Q: What does HISS+SOC give for tetragonal CaIr2Sn2(110) surface (P4/nmm, tetragonal) (8.7 Å thick film) (remark: doubtful: it includes the strain energy of another functional's geometry)?
A: The surface energy is 1.24 J/m².

Task: estimate the OFR2 result for an I atom occupying a Te lattice site (I_Te) in rhombohedral ordered YTe0.5S0.5 (R3m, rhombohedral) (1 in every 13 substituted) (remark: doubtful: it includes the strain energy of another functional's geometry).
Answer: substitution energy 1.09 eV

Q: What does DFT-PBEsol give for tetragonal Hf3Mn2Ag(110) surface (P4/mmm, tetragonal) (8.8 Å thick film)?
A: The mean distance to the nearest neighbour is 2.632 Å, the distance between the film's outermost nuclei is 6.729 Å and the shortest distance between two atoms is 2.553 Å.

Task: estimate the HSE06+D3(BJ) result for neutral antisite Cd on the Sn sublattice (Cd_Sn) (site 3 of 3) in monoclinic Cd2Sn3ZnO6 (Cm, monoclinic) (24-atom simulation cell).
Answer: theoretical widest gap near the Fermi level 0.866 eV and theoretical gap between filled and empty levels 0.405 eV